First-principles data

[r2SCAN] Zr3TeS5 in P31m: computed band gap = 0.91 eV